First-principles data

Formula; Space group; Case; Method; Result
O8Sn3Sr2; P6_3mc, #186; -; r²SCANh; average volume per atom 15 Å^3/atom
Al2Pd5Y; I4/mmm, #139; (116) face; r2SCAN; surface energy γ 1.6 J m-2
BiHTi; P4/nmm, #129; (001) face; r²SCAN+D4; surface energy γ 0.2 J m-2
Mg31ReC48; Cm; -; r2SCAN; compression modulus 119 GPa
Mg7Zn24SnO32; P1; -; r²SCANh; magnetization M 0.0 μB per atom
AsInTeZn; R3m, #160; start: r²SCAN; G0W0@r²SCAN; "minimum direct G0W0 band gap (r2SCAN starting point) 1.11 eV; lowest direct bandgap relative to the fundamental bandgap (one-shot GW from r2SCAN) 0.00 eV"
β-HfIN; -; -; r²SCAN+rVV10; computed bandgap 1.2 eV
Cd2Se3Zn; Cc, #9; carriers: holes; HSE06 with spin-orbit coupling where it matters, at 300 K; HSE06 hole DOS mass 0.92 m_0
CuOZr3; Cmcm, #63; -; r2SCAN; compression modulus 150 GPa
ordered RhSn0.5Ge0.5; P2_1/c, #14; -; r2SCAN; "mass density 9.80 g/cm^3; ΔE vs. competing phases -28 meV per atom; atomisation energy per atom 5.06 eV/atom; DOS(EF) 0.43 per eV per atom"
Fe4Si2Zr; Pnnm, #58; (110) face; r2SCAN; E_ads(O) from r2SCAN -1.262 eV
Ge4Se9; Pca2_1, #29; -; r²SCAN+rVV10; compression modulus 14 GPa
As3Ba3NbO; Pnma, #62; -; HSE06; "computed lowest direct bandgap 1.65 eV; computed band gap with SOC 1.58 eV; mass density 4.83 g/cm^3; ΔE vs. competing phases -57 meV per atom"
ordered Ge0.25Si0.75; P-4m2, #115; Cd_i; r2SCAN; "binding energy Eb of one inserted Cd atom -3.73 eV; ΔV_rel(Cd_i) 19.1 Å^3; ΔM_tot of the cell on adding one Cd atom 0.00 μB"
CaMg2N2; P-3m1, #164; -; r²SCANh; formation energy from the elements -1.0 eV/atom
HfReTi; P4/nmm, #129; (110) face, slab: large; r2SCAN; E_ads(F) from r2SCAN -2.644 eV